formula & symmetry & functional & shear modulus [GPa] & Young's modulus [GPa] & Poisson ratio & density [g/cm³] & hydrostatic bulk modulus [GPa] & universal anisotropy index \\
\hline
orthorhombic Al5 Mg7 Sr1 & Imm2, no. 44 & DFT (r2SCAN) & 31.7 & 78.7 & 0.24 & 2.35 & 50.3 & 0.09 \\